Computed values

Formula	Symmetry	System	Theory	Remark	Result
zirconium carbosulfide MAX phase	P6_3/mmc, no. 194	neutral vacant S site (Va_{S}), 32-site supercell, all Δμ = 0 relative to the elemental phases	DFT-PBEsol	-	defect formation energy 4.34 eV
Al2GaP2Sb(100) surface	I-4m2, no. 119	8.0 Å thick film	DFT-PBEsol	-	electron affinity 4.32 eV
Fe2MnNi5Pd4	P4/mmm, no. 123	-	DFT-PBEsol	-	density of states within about 0.4 eV of the Fermi level 0.896 states/eV per atom; spin polarisation near the Fermi level -37.87 %; largest spin moment on one atom 3.288 μB
BaBiHMg(11-20) surface	P3m1, no. 156	7.2 Å thick film	DFT-r2SCAN	-	ionization energy 4.28 eV
WMoSeTe3	-	S substituting for Te (site 1 of 3) in a sheet, 1 in 18	WC	doubtful	ionization energy 5.07 eV
NiSi2YZn	I-4m2, no. 119	neutral interstitial Zn (Zn_{i}), 25 atoms per supercell	mTASK	-	density of states within about 0.4 eV of the Fermi level 0.192 states/eV per atom
MgLaCu2	-	(10-10) film, about 8 Å thick, with Ag for the outermost Cu	DFT (LDA)	-	density of states within about 0.2 eV of the Fermi level 0.719 states/eV per atom
Ni2ScZr2(100) surface	P4/mbm, no. 127	3.6 Å thick film	DFT-PBEsol	-	density of states within about 0.2 eV of the Fermi level 1.406 states/eV per atom